DFT results

Ba$_{3}$MgZn$_{2}$ (P4/mmm) was studied in r2SCAN, where its bare conduction-electron plasma energy E$_{p}$ equals 4.04 eV, its smallest principal value of unscreened ħω_p equals 3.86 eV, its ħω of the lowest plasmon equals 8.12 eV, its LSPR quality factor −ε′/ε″ (λ = 633 nm) equals 0.24, its absorptance averaged over the solar spectrum in the opaque limit equals 38 % and its VLT (10 nm film) equals 35 %.
Within r2SCAN+rVV10, TlCaPO$_{4}$ (P2$_{1}$/m) is found to have a Tl-site V$_{zz}$ of 8.95 ×10²¹ V/m², an asymmetry parameter of the electric field gradient at Tl of 0.01, a Ca-site V$_{zz}$ of 2.17 ×10²¹ V/m², an asymmetry parameter of the electric field gradient at Ca of 0.76, an absolute value of the nuclear quadrupole coupling constant of calcium of 2.14 MHz and a highest nuclear quadrupole resonance frequency of calcium of 0.430 MHz.
Within r2SCAN, FePd$_{5}$Pt$_{6}$ (Cmmm) is found to have a fractional change in magnetic moment per fractional change in volume of 0.99 and a bulk modulus (K) of 224 GPa.
Rb$_{2}$BaSnO$_{4}$ (I$\bar{4}$) was studied in r2SCAN, where its electron occupation of the 4p subshell per rubidium atom equals 6.0, its band center ε_4p − E$_{VBM}$ of occupied Rb states equals -9.60 eV, its electron occupation of the 5p subshell per barium atom equals 5.9, its band center ε_5p − E$_{VBM}$ of occupied Ba states equals -10.25 eV, its electron occupation of the 5s subshell per tin atom equals 0.7 and its band center ε_5s − E$_{VBM}$ of occupied Sn states equals -4.76 eV.
Within r2SCAN+rVV10, Ag$_{2}$NiVSe$_{4}$ (P$\bar{4}$2m) is found to have an electron occupation of the 4d subshell per silver atom of 9.7, a band center ε_4d − E$_{VBM}$ of occupied Ag states of -4.51 eV, an electron occupation of the 3d subshell per nickel atom of 8.7, a band center ε_3d − E$_{VBM}$ of occupied Ni states of -2.32 eV, an electron occupation of the 3d subshell per vanadium atom of 3.9 and a band center ε_3d − E$_{VBM}$ of occupied V states of -2.63 eV.
Pd$_{5}$Zn$_{3}$ (Pbam) was studied in r2SCAN, where its average atomic basin volume of palladium from Bader analysis equals 16.2 Å3 and its average atomic basin volume of zinc from Bader analysis equals 11.0 Å3.
Sc3Zr2In4 (C2/m) was studied in r2SCAN, where its fractional change in magnetic moment per fractional change in volume equals 1.55 and its bulk modulus (K) equals 80.1 GPa.
Ta$_{4}$Nb$_{3}$Fe (P4/mmm) was studied in r2SCAN, where its CIELAB lightness equals 80, its redness (a*) equals 2, its CIE 1976 b* coordinate equals 5 and its C* value in CIELAB color space equals 5.
Na$_{3}$Eu$_{3}$AlP$_{4}$ (P6$_{3}$mc) was studied in r2SCAN, where its average atomic basin volume of sodium from Bader analysis equals 11.1 Å3, its average atomic basin volume of europium from Bader analysis equals 21.5 Å3, its average atomic basin volume of aluminum from Bader analysis equals 6.4 Å3 and its average atomic basin volume of phosphorus from Bader analysis equals 41.1 Å3.
Cs$_{3}$NaMn$_{2}$Cl$_{9}$ (P$\bar{3}$m1) was studied in r2SCAN+U+rVV10, where its absolute value of the nuclear quadrupole coupling constant of manganese equals 4.93 MHz and its highest nuclear quadrupole resonance frequency of manganese equals 1.48 MHz.
Ti$_{3}$Ni$_{2}$Ga$_{3}$ (P$\bar{6}$2m) was studied in r2SCAN, where its calculated band gap equals 0.0 eV.
TlNi(SO$_{4}$)$_{2}$ (C2/m) was studied in r2SCAN+U, where its mean atoms-in-molecules (AIM) charge on Tl equals 0.92 e, its mean atoms-in-molecules (AIM) charge on Ni equals 1.57 e, its mean atoms-in-molecules (AIM) charge on S equals 4.09 e and its mean atoms-in-molecules (AIM) charge on O equals -1.33 e.
Within r2SCAN shifted to the HSE06 gap, Eu2GeB2O8 (Pbcn) is found to have a refractive index in the long-wavelength limit of 1.89, an electronic contribution to the dielectric constant of 3.56, an optical constant n at 589 nm of 1.95, a birefringence in the long-wavelength limit of 0.103, a birefringence value (Δn) at λ = 589 nm of 0.129 and an Abbe value of 14.
Within r2SCAN, Nb$_{3}$Mo$_{2}$Fe (Cmmm) is found to have a mean atomic volume of 16 Å³ per atom.
Ba$_{6}$IrS$_{2}$Br$_{3}$ (C2/m) was studied in r2SCAN+rVV10, where its S-site V$_{zz}$ equals 0.99 ×10²¹ V/m², its asymmetry parameter of the electric field gradient at S equals 0.37, its absolute value of the nuclear quadrupole coupling constant of sulfur equals 1.66 MHz and its highest nuclear quadrupole resonance frequency of sulfur equals 0.848 MHz.
Within r2SCAN, Pd$_{9}$InGa$_{2}$ (P4/mmm) is found to have a ratio of absorption cross-section to particle volume for a small sphere suspended in water at wavelengths of 400 to 700 nm of 14 μm²/μm³ and a ratio of absorption cross-section to particle volume for a small sphere suspended in water at wavelengths of 700 to 1350 nm of 4.6 μm²/μm³.